Simulation summary

An Al atom (bonded to 4 O at 1.75 to 1.80 Å; 2.4 Å from the defect's centre; 4.2 Å into the amorphous Al2O3 from the interface) at an O vacancy (charge +2; 4.4 Å into the amorphous Al2O3 from the interface) in a stack of a-Al2O3/a-SiO2 stack was studied in PBEsol ΔSCF on HSE06 geometries (remark: atoms' shifts narrowly missed their lab check; one small model of the interface; includes a wider rearrangement of the stack; the frozen core made Al's shifts 12% off in test molecules), where its Al 2p binding energy shift arising from final-state effects, relative to the average line inside the amorphous Al2O3 in the absence of the defect equals -0.04 eV.

A C self-interstitial in 4H-SiC [P6_3mc] (4H polytype, charge state -1, S = 1/2, approximately Cs symmetry) was studied in PBEsol on HSE06 geometries, where its total carbon spin population equals 0.81 electrons and its total silicon spin population equals 0.19 electrons.

atomic N adsorbed on hydroxylated α-Al2O3(0001), with 15.3 bridging OH per nm² (coverage of 0.73 × 10¹⁴ cm⁻²) was studied in rev-vdW-DF2//r²SCAN+rVV10 (remark: not checked against measurements; at best metastable, as a reacted form is lower in r2SCAN+rVV10), where its binding energy to the surface (negative if bound) equals -0.12 eV and its adsorption energy relative to ½ N2 equals 5.04 eV.

an adatom of Pt on free-standing monolayer InSe was studied in r²SCAN+rVV10 (remark: such values missed their lab check), where its (0/+) CTL above the VBM equals 0.02 eV, its (0/+) CTL below the CBM equals 2.05 eV, its ε(+1/0) vs. vacuum equals -6.25 eV, its (-/0) CTL above the VBM equals 2.13 eV, its (-/0) CTL below the CBM equals -0.06 eV and its ε(0/-1) vs. vacuum equals -4.14 eV.

CHCHN* dissociation to CCHN* + H* on the NiAl(110) surface exposing both Al and Ni was studied in harmonic transition-state theory on RPBE//rev-vdW-DF2, where its log10 kf(200 °C) in s⁻¹ equals 2.6, its log10 kf(300 °C) in s⁻¹ equals 4.4, its log10 kf(400 °C) in s⁻¹ equals 5.8 and its log10 of the reverse rate coefficient in s⁻¹ per surface site at 300 °C, for unit coverages of the reacting species equals 8.6.

rock salt-type ZnO:Ca (50% of cations) (stress-free, Zn24Ca24O48 SQS supercell, one configuration) was studied in r2SCAN (remark: not checked against measurements), where its unit-cell dimension a equals 4.563 Å.

the reaction Ir(MeCp)* + O* → Ir* + cyclo[C(CH3)(O)CHCHCHCH]* on Ir(211) was studied in harmonic transition-state theory on RPBE//rev-vdW-DF2 (remark: the saddle is only one stage's, and another may be higher; the barrier may be too low, as DFT didn't follow the whole path; DFT didn't follow the whole path), where its 200 °C forward rate constant per site at unit coverages, log10(k/s⁻¹) equals -22.6, its 300 °C forward rate constant per site at unit coverages, log10(k/s⁻¹) equals -16.5, its 400 °C forward rate constant per site at unit coverages, log10(k/s⁻¹) equals -12.3 and its log10 of the reverse rate coefficient in s⁻¹ per surface site at 300 °C, for unit coverages of the reacting species equals -5.4.

Within r2SCAN, an O atom (bonded to 1 In and 2 Ga; 2.21 Å from the defect) at interstitial H (charge -1; as a hydroxyl; nearest metals In at 2.6 Å, In at 2.6 Å, Ga at 2.7 Å, Zn at 2.8 Å and In at 3.1 Å) in amorphous 3:1:2 indium-gallium-zinc oxide (remark: such values missed their lab check; a learned potential made the glass; it may ionize in a larger cell; metals trap two of the electrons, and in HSE06 such forms are almost never as stable as charge +1) is found to have a ¹⁷O quadrupole coupling C_Q (eQV_zz/h) of 5.82 MHz and an electric field gradient asymmetry parameter of 0.52.

Within r2SCAN, off-center S on Sc's site in Al3Sc [Pm-3m] (remark: not checked against measurements) is found to have a relative formation energy of S (most stable site = 0) under extreme Al-rich conditions, at which a native defect forms at no energy cost of 0.00 eV, a relative formation energy of S (most stable site = 0) under extreme Sc-rich conditions, at which a native defect forms at no energy cost of 2.98 eV and a relative formation energy of S (most stable site = 0) at chemical potentials midway between the two limits of 1.25 eV.

Within r²SCAN+rVV10//rev-vdW-DF2, the reaction CHOH* → CH* + OH* on Pt(111) (remark: the same calculation in rev-vdW-DF2 missed its lab check) is found to have an activation energy from the adsorbed reactant of 1.04 eV.

Within harmonic transition-state theory on rev-vdW-DF2, the reaction RhCp(CO)2* → RhCp(CO)* + CO* on Rh(111) precovered with 1.9 (Cp) per nm² (slab area 1.57 × 10⁻¹⁴ cm² per cell) (remark: this method missed its lab check on clean surfaces' barriers; may be too fast, as any rise to the separated fragments isn't counted) is found to have a log10 kf(200 °C) in s⁻¹ of 11.9, a log10 kf(300 °C) in s⁻¹ of 12.1, a log10 kf(400 °C) in s⁻¹ of 12.2 and a log10 of the unblocked reaction probability per gas-surface encounter at 300 °C (no blocking by the layer) of 0.0.

Within r2SCAN, Ca on Al's site in wurtzite AlN [P63mc] (in its lowest form at each charge) (remark: not checked against measurements) is found to have a (0/+) CTL above the VBM of 0.08 eV, a ∂(ε(+1/0) − E_VBM)/∂P of -2 meV/GPa and a pressure coefficient of the energy separation from the (+1/0) level up to the CBM of 44 meV/GPa.